Calculated properties

Crystal; Symmetry; System; Functional; Remark; Result
ZrCuGa (100) surface; Pnma, No. 62; 12.9 Å thick; r2SCAN meta-GGA; -; E_vac − E_F 4.65 eV
ordered Mg₀.₂Cd₀.₈O; I-4, No. 82; nitrogen incorporated on the oxygen sublattice (N_{O}) (next to 4 Cd), 1-in-20 replacement; r2SCAN meta-GGA; -; "lattice parameter along the a axis 7.835 Å; c 5.026 Å; average nearest-neighbor distance at the 4-coordinate dopant site 2.194 Å; volumetric strain based on volume per atom 0.094 %"
BaSr₂CrF₈ (110) surface; P-1, No. 2; 3.5 Å thick; HSE06 hybrid DFT; -; calculated bandgap energy 4.78 eV
YHSe₂; P2₁/m, No. 11; free-standing 2D crystal, 1-layer-thick film; N12-SX; -; conduction band minimum below the vacuum level 3.69 eV
Zr₂NbAu (110) surface; P4/mmm, No. 123; 7.3 Å thick; SCAN+rVV10; -; electronic DOS in a window of about ±0.2 eV centered on the Fermi energy 1.249 states/eV per atom
niobium diselenide (NbSe₂); P6₃/mmc, No. 194; aluminum incorporated on the niobium sublattice (Al_{Nb}) (site 1 of 2), 1-in-12 replacement; rVV10; -; electronic DOS in a window of about ±0.4 eV centered on the Fermi energy 0.633 states/eV per atom
BaLaAu2Zn2; P-3m1; Ga substituting for Zn, 1 in 8; r²SCAN+SOC; -; substitutional energy -0.31 eV
HfPtPd₂; P4/mmm, No. 123; neutral hafnium-on-platinum antisite defect (Hf_{Pt}), 32-atom simulation cell; r²SCAN+D3(BJ)-ATM; doubtful: the average over energy may be far from the value at the Fermi level itself, and can even change the other way; electronic DOS in a window of about ±0.4 eV centered on the Fermi energy 0.328 states/eV per atom
GdPtSi; I41md; -; DFT (PBEsol); -; volume 19.9 Å³ per atom
BaSr3Pd; Cmc21; (110) surface, 22.2 Å film; DFT (PBEsol); -; specific surface energy 0.54 J/m2
VZn₃Ga₃; R-3m, No. 166; -; DFT-LDA; -; compression modulus 121 GPa
HfSnPtSe₆; Cm, No. 8; free-standing 2D crystal, 2-layer; HSE06+D3; -; energy of cleavage 0.27 J/m2
Pb7S2Se5; C2/m; neutral Pb vacancy (site 1 of 4), 42-atom cell; DFT (PBEsol); -; "calculated largest energy gap near the Fermi level 0.284 eV; calculated HOMO-LUMO energy gap ΔE_HL 0.000 eV"
TaW₂Mo (010) surface; Imm2, No. 44; 9.0 Å thick; r²SCAN+SOC; -; specific surface energy 3.22 J/m2
ordered YSe₀.₂₅S₀.₇₅; Cmmm, No. 65; -; r2SCAN meta-GGA; -; electronic DOS in a window of about ±0.4 eV centered on the Fermi energy 0.403 states/eV per atom
RhPtNi2; I-4m2; (100) surface, 5.5 Å film; TASK; -; total magnetic moment per atom 0.86 μ_B/atom
AgPS₄; P-1, No. 2; neutral vacancy on the sulfur sublattice (V_{S}) (site 2 of 4), 36-atom simulation cell; HISS; doubtful: a hybrid seldom loses a moment, so this one has probably kept a false state from its start; "calculated largest energy gap near the Fermi level 0.733 eV; net spin magnetic moment per cell 0.000 μ_B; largest single-site spin moment (m_max) 0.254 μ_B"
AgAlSTe; I2₁2₁2₁, No. 24; -; HSE06 hybrid DFT; -; "calculated largest energy gap near the Fermi level 1.943 eV; calculated HOMO-LUMO energy gap ΔE_HL 1.943 eV"
TiVO₄; Pnc2, No. 30; neutral vacancy on the vanadium sublattice (v_{V}), supercell size: 24 atoms, reference: pure elements; DFT (PBEsol); -; formation enthalpy 6.70 eV
D022 titanium trialuminide; -; molybdenum incorporated on the titanium sublattice (Mo_{Ti}), 1-in-9 replacement; rev-vdW-DF2; -; electronic DOS in a window of about ±0.4 eV centered on the Fermi energy 0.415 states/eV per atom
TiNb5Ge2; Amm2; -; HSE12s; -; "electronic DOS in a window of about ±0.4 eV centered on the Fermi energy 0.552 states/eV per atom; excess enthalpy over a mechanical mixture of Cmcm Ti₃Ge and Cmcm Nb₃Ge 32.91 meV atom⁻¹"
CrMo₂CN₂ (11-20) surface; P-6m2, No. 187; 7.0 Å thick; PET-OMat-S (machine-learned potential); -; specific surface energy 2.57 J/m2
AgSe₂NbO₇; Cmcm, No. 63; aluminum incorporated on the selenium sublattice (Al_{Se}), 1-in-8 replacement; r²SCAN+D3(BJ); -; "net spin magnetic moment per cell 1 μ_B; largest single-site spin moment (m_max) 0.334 μ_B"
CrIr (110) surface; P4/mmm, No. 123; 5.6 Å thick; TASK; doubtful: the run may have ended in a false, metastable or unconverged electronic or spin state; E_vac − E_F 4.35 eV
ScIn₂N₃ (11-20) surface; P3m1, No. 156; 3.5 Å thick; PET-MAD-S 1.6 (machine-learned potential); -; specific surface energy 1.32 J/m2
YMnAl₃; Pm-3m, No. 221; -; r2SCAN meta-GGA; -; "Voigt-Reuss-Hill Poisson ratio ν_VRH 0.286; polycrystalline P-wave velocity 6.238 km s⁻¹; v_t (polycrystal) 3.416 km s⁻¹; elastic-constant Debye temperature T_D 429.3 K"
manganese gallate (MnGa₂O₄); C2/m, No. 12; (110) surface, 11.5 Å thick; N12; "not the ground state; doubtful: it includes the strain energy of another functional's geometry"; specific surface energy 0.84 J/m2
CaFeNiSi₂; I-4m2, No. 119; -; PET-OMat-S (machine-learned potential); -; compression modulus 109 GPa
lautite (CuAsS); Pnma, No. 62; manganese incorporated on the copper sublattice (Mn_{Cu}), 1-in-8 replacement; HSE06 hybrid DFT; doubtful: it includes the strain energy of another functional's geometry; substitutional energy -0.27 eV
Mg₅PdAl; P4/mmm, No. 123; -; r²SCAN+rVV10; -; electronic DOS in a window of about ±0.4 eV centered on the Fermi energy 0.329 states/eV per atom
Ba₃As (11-20) surface; R-3m, No. 166; 4.6 Å thick; HSE06 hybrid DFT; -; calculated bandgap energy 0.00 eV
Be2Ge2PAs3; C2; -; DFT (PBEsol); -; formation energy from the elements -0.18 eV/atom